First-principles data

Si<sub>5</sub>C<sub>3</sub> (space group R3m, no. 160), +1% uniaxial strain parallel to [0001]
functional: non-SCC DFTB (tight binding)
remark: doubtful: it relaxed to a cell whose proportions differ from the given one's by over 8%
E(ε) − E(0): 1.613 meV/atom
stress along the uniaxial loading direction (positive for tension): 3.451 GPa

SrRu2P2 (space group I4/mmm)
functional: DFT (PBEsol)
bulk resistivity at room temperature: 24 uOhm cm

ordered Bi<sub>2</sub>S<sub>2.5</sub>Te<sub>0.5</sub> (space group C2/m, no. 12)
functional: DFT (r2SCAN)
average electron effective mass: 0.21 m₀

Hf<sub>2</sub>NbVN<sub>2</sub> (space group Pm, no. 6)
functional: SevenNet-l3i5 (machine-learned potential)
G<sub>VRH</sub>: 76.77 GPa
E<sub>Hill</sub>: 206.7 GPa
Poisson's ratio (Voigt–Reuss–Hill average): 0.346
longitudinal acoustic velocity (polycrystalline average): 5.539 km/s
transverse elastic wave velocity in the polycrystal: 2.687 km/s
Θ<sub>D</sub> (elastic): 375.1 K